DFT results

formula; symmetry; system; functional; remark; electron affinity [eV]
Cs2BaI4; C2/m; (001) surface, 9.3 Å film; r2SCAN; -; 1.76
(010) VLiRb₂S₄ surface; #70; 16.3-Å-thick slab; HISS; -; 3.44
RhTeBr; -; S substituting for Br in a sheet, 1 in 12; HISS; doubtful; 5.03
LaYSc2O6; Pmn21; (010) surface, 11.5 Å film; HSE06; -; 1.65
(100) TaInO₄ surface; #65; 6.8-Å-thick slab; r2SCAN; -; 5.71
(11-20) AlIn₃As₄ surface; #156; 6.3-Å-thick slab; optPBE-vdW; -; 4.42
(010) HgAg₂SiSe₃Te surface; #8; 12.5-Å-thick slab; r2SCAN; -; 4.70
Cs₂HOCl; -; (010) slab, ca. 9 Å thick, in the ordered crystal's own setting, outermost Cs sites occupied by Tl; HISS; -; 0.81